amorphous SiO2 with 4.1 OH per nm², etch step (*O)3Si(OH) + HF(g) + HF(g) → (*O)2SiF(OH) + *OH + HF(g) (HF breaking the Si-O back bond, with a second HF as the proton's relay), at a site where one Si atom starts bonded to O at 1.59, O at 1.61, O at 1.64, O at 1.65 Å, 1.45 nm² cell by r²SCAN+rVV10 (remark: one patch of a glass that a learned potential made; one site of one small amorphous model; the saddle covers only part of the step; the surface is metastable, as it has a lower form) → lower bound on ν‡, the imaginary frequency at the saddle point 646 cm⁻¹
H-Si(100) surface (2×1, 1 H on each dimer atom), etch step (*Si)2(*SiH)Si(OH) + H2O(g) + NH3(g) → (*Si)(*SiH)Si(OH)2 + *SiH + NH3(g) (H2O breaking the Si-Si back bond, with NH3 as the proton's relay), A_cell = 1.18 nm² by r²SCAN+rVV10 (remark: the saddle covers only a later part of the step) → ν_imag(TS) (lower bound) 1071 cm⁻¹